r2SCAN gives CaO2Si in Imma a calculated min. direct gap of 0.48 eV.
r2SCAN predicts that Ti7MnAl24 intermetallic in P4/mmm has a compression modulus of 113 GPa.